At the DFT (PBE) level, a sheet of Sn3Se4S2 (+2% uniaxial strain in its plane, at right angles to a shortest lattice vector, other dimensions held) shows a directionally averaged hole effective mass (harmonic mean) of 0.470 mₑ, a strain-induced change in total energy of 3.041 meV per atom and a σ_2D (uniaxial, tensile positive) of 1.153 N/m.
At the r2SCAN meta-GGA level, Ba3SrTa2O9 (space group P63/mmc) (-0.8% biaxial strain in the (10-10) plane) shows a directionally averaged hole effective mass (harmonic mean) of 2.613 mₑ.
At the DFT (PBE) level, ordered Mg0.5Zn0.5Al2O4 (space group Cm) (-1.5% biaxial strain in the (001) plane) shows a directionally averaged hole effective mass (harmonic mean) of 3.409 mₑ, a strain-induced change in total energy of 3.925 meV per atom and a half-trace of the in-plane stress tensor (compression negative) of -4.000 GPa.
At the DFT (PBEsol) level, ordered In0.6Ga0.2Al0.2N (space group R3m) (remark: doubtful: the gap is so narrow that the bands may be inverted) shows a directionally averaged hole effective mass (harmonic mean) of 0.124 mₑ.
At the DFT-LDA level, La2GeI2 (space group R-3m) (remark: doubtful) shows a directionally averaged hole effective mass (harmonic mean) of 0.380 mₑ.
According to DFT (PBE), SnC (space group P3m1) has a directionally averaged hole effective mass (harmonic mean) of 0.208 mₑ.
At the r2SCAN meta-GGA level, Sr3Hf2ZrO9 (space group P4/mmm) (remark: doubtful) shows a directionally averaged hole effective mass (harmonic mean) of 1.258 mₑ.
At the DFT-LDA level, ScGe2SbSe5 (space group P3m1) shows a directionally averaged hole effective mass (harmonic mean) of 1.042 mₑ.
At the r2SCAN meta-GGA level, cinnabar (HgS) (space group P3221) (remark: doubtful) shows a directionally averaged hole effective mass (harmonic mean) of 1.017 mₑ.
According to DFT (PBE), a two-dimensional (2D) nanosheet of Sr5SnO6 has a directionally averaged hole effective mass (harmonic mean) of 2.485 mₑ and an average in-plane Young's modulus of the sheet of 28.69 N/m.
At the DFT (PBE) level, Cs5NaSe3 (space group P-62m) (remark: doubtful) shows a directionally averaged hole effective mass (harmonic mean) of 0.925 mₑ.
According to rev-vdW-DF2, NbVO5 (space group Cm) has a directionally averaged hole effective mass (harmonic mean) of 2.133 mₑ.
According to DFT (PBEsol), SiGe (space group P21/m) (+2% biaxial strain in the (001) plane) (remark: doubtful: the gap is so narrow that the bands may be inverted) has a directionally averaged hole effective mass (harmonic mean) of 0.132 mₑ.
At the AM05 level, Ge3Si3N8 (space group P-6) (remark: doubtful) shows a directionally averaged hole effective mass (harmonic mean) of 4.746 mₑ.
At the LAK level, SnSi5C6 (space group P3m1) shows a directionally averaged hole effective mass (harmonic mean) of 0.625 mₑ.
At the DFT (PBEsol) level, MgZn5Se3Te3 (space group P3m1) shows a directionally averaged hole effective mass (harmonic mean) of 0.279 mₑ, a G_H of 20.87 GPa, a VRH Young's modulus of 55.26 GPa, a second-order elastic constant C11 of 82.39 GPa and a second-order elastic constant C12 of 38.38 GPa.
According to DFT (PBE), Zn3P2O8 (space group C2/c) (+2.4% uniaxial strain along [001], other dimensions held) (remark: doubtful) has a directionally averaged hole effective mass (harmonic mean) of 3.402 mₑ.
According to DFT (PBE), Y9Sc2InN12 (space group C2/m) (+3% uniaxial strain along [001], other dimensions held) has a directionally averaged hole effective mass (harmonic mean) of 0.434 mₑ, a strain-induced change in total energy of 12.38 meV per atom and a uniaxial stress (tension positive) of 9.435 GPa.
At the revPBE level, YTaO4 (space group P21) (-1% biaxial strain in the (001) plane) shows a directionally averaged hole effective mass (harmonic mean) of 1.786 mₑ.
According to r²SCAN+rVV10, PtGeO2 (space group P4mm) has a directionally averaged hole effective mass (harmonic mean) of 1.210 mₑ.
According to DFT (PBEsol), ordered SrHf0.5Ti0.5O3 (space group Pmm2) (remark: doubtful) has a directionally averaged hole effective mass (harmonic mean) of 1.387 mₑ.
At the PBE+D3(BJ) level, WSSe (space group P-6m2) (+1% biaxial strain in the (0001) plane) shows a directionally averaged hole effective mass (harmonic mean) of 0.665 mₑ, a strain-induced change in total energy of 2.851 meV per atom and a half-trace of the in-plane stress tensor (compression negative) of 2.594 GPa.
According to DFT (PBE), ScAlO3 (space group R32) (remark: doubtful) has a directionally averaged hole effective mass (harmonic mean) of 1.826 mₑ.
According to GLLB-SC, ordered ScIn0.5Ga0.5O3 (space group R3) (remark: doubtful) has a directionally averaged hole effective mass (harmonic mean) of 2.547 mₑ.